DFT results

Within HSE06, a (010) slab of HfCoSi₃ in Cmmm (t_film = 10.2 Å) is found to have a near-Fermi-level density of states (DOS, window half-width ≈ 0.2 eV) of 0.546 states/eV per atom.

A (112̄0) slab of Y₄PtZn₂Al in R3̄m (t_film = 5.0 Å) was studied in r²SCAN, where its near-Fermi-level density of states (DOS, window half-width ≈ 0.2 eV) equals 0.987 states/eV per atom.

Within GGA-PBEsol, a (110) slab of FeCo₅ in P4/mmm (t_film = 10.4 Å) is found to have a near-Fermi-level density of states (DOS, window half-width ≈ 0.2 eV) of 1.156 states/eV per atom, a spin polarization ratio near the Fermi energy of -65.81 % and a maximum atom-resolved spin moment of 2.899 μB.

CoAl₅ in P3̄m1 was studied in optB88-vdW, where its near-Fermi-level density of states (DOS, window half-width ≈ 0.2 eV) equals 0.457 states/eV per atom, its spin polarization ratio near the Fermi energy equals -15.26 % and its maximum atom-resolved spin moment equals 0.505 μB.